Computed values

HfZr2N3 (Cmcm) by DFT-PBEsol → enthalpy of formation -1.97 eV per atom
orthorhombic ZrTi2SnO8 (No. 44) by WC → enthalpy of formation -2.87 eV per atom